Calculated properties

| Crystal | Symmetry | Case | Functional | Remark | Formation energy [eV] |
|---|---|---|---|---|---|
| Mg5Zn3O8 | Pm, No. 6 | V_O× center (site 4 of 8), 32-atom supercell, elemental reference states | r²SCAN | - | 6.13 |
| MnAu12Ag3 | P4/mmm, No. 123 | V_Au× center (site 2 of 5), 32-atom supercell, elemental reference states | PBEsol | - | 0.82 |
| Sc5SiS5 | C2/m, No. 12 | V_Sc× center (site 3 of 3), 44-atom supercell, elemental reference states | HSE06 | doubtful: it includes the strain energy of another functional's geometry | 4.14 |
| LuSb2O4Cl | P4/mmm | neutral Sb-on-Lu antisite, 32-atom supercell, elemental reference states | PBEsol | - | 7.00 |
| Zr8C4O | P-4m2, No. 115 | O_i× center, 26-atom supercell, elemental reference states | r²SCAN | - | -5.81 |
| Nb2Sn2S7Se | P3m1 | neutral S-on-Sn antisite (site 2 of 2), 36-atom cell, from the pure elements | PET-OMat-S (machine-learned potential) | doubtful: it includes the strain energy of another functional's geometry | 2.48 |
| Pd2AsSe | P21/c, No. 14 | V_As× center, 32-atom supercell, elemental reference states | optB88-vdW | doubtful: it includes the strain energy of another functional's geometry | 0.64 |
| Sr2GeO4 | I4/mmm | neutral Sr vacancy, 35-atom cell, from the pure elements | HSE06 | doubtful: it includes the strain energy of another functional's geometry | 9.97 |
| SrI4 | P-1 | neutral I vacancy (next to 1 I and 3 Sr), 30-atom cell, I-rich | HSE06 | - | 1.59 |
| In3Al4P2As5 | Cm, No. 8 | P_As× center (site 4 of 5), 42-atom supercell, elemental reference states | PBEsol | - | -0.17 |
| HfPd6In | P4/mmm, No. 123 | Pd_Hf× center, 32-atom supercell, elemental reference states | HSE06 | doubtful: it includes the strain energy of another functional's geometry | 4.57 |
| Ti2W | P-3m1, No. 164 | Ti_W× center, titanium-rich, 27 atoms/cell | OFR2 | doubtful: it includes the strain energy of another functional's geometry | 0.28 |